Simulation summary

At the RPBE//rev-vdW-DF2 level, the reaction Ru(EtCp)(dmpd)* + O* → Ru(CH3C(CH)CHC(CH2)CH3)(EtCp)* + OH* on Ru(10-15) (dmpd: 2,4-dimethylpentadienyl) (remark: a lower minimum lies just before the saddle) shows an E_a relative to separately adsorbed reactants of 0.82 eV.

According to r²SCAN+rVV10//rev-vdW-DF2, HCOOH* + O* → HCOO* + OH* over Mo(110) at an O precoverage of 6.2 per nm² (slab area 1.12 × 10⁻¹⁴ cm² per cell) (remark: the same calculation in rev-vdW-DF2 missed its lab check on clean surfaces' barriers; the layer rearranges into a higher form than its reference, and a lower one may exist) has an E_a relative to separately adsorbed reactants of 0.15 eV, a reverse activation energy relative to the separately adsorbed products of 0.57 eV and a difference in gas-referenced transition-state energy between the covered and clean surfaces (covered − clean) of 0.72 eV.